First-principles data

When GaB₂N₂P (P3m1) (pressurized to 15 GPa) is calculated with DFT (LDA), the mh* (harmonic average over directions) is 0.371 m_e.
When Y2HfGeO7 (Cm) (at 10 GPa) is calculated with r2SCAN+rVV10, the mh* (harmonic average over directions) is 4.299 m_e.
We ran DFT-PBEsol on matlockite PbFCl (pressurized to 2 GPa) (remark: doubtful) and found that its mh* (harmonic average over directions) is 0.886 m_e.
When diantimony trioxide (Sb₂O₃) (P-3m1) is calculated with PBE+D3(BJ), the mh* (harmonic average over directions) is 0.888 m_e.